DFT results

According to r²SCAN+rVV10, HfCl4 adsorbed on a full inhibitor layer of pyridine (bound by pyridine → pyridine*; 2.5 per nm²) on clean ruthenium (0001) surface (1.57 nm² supercell) (remark: the inhibitors move aside, over an unknown barrier) has a shortest chlorine–ruthenium distance, from the molecule to the surface of 2.43 Å, a shortest hafnium–ruthenium distance, from the molecule to the surface of 2.86 Å, a smallest separation between an Hf atom of the molecule and an N atom of an inhibitor of 2.20 Å, a z(Hf, precursor) − z(top heavy atom, undisturbed layer) of 0.5 Å and a q_Bader of the adsorbed molecule of -0.27 e.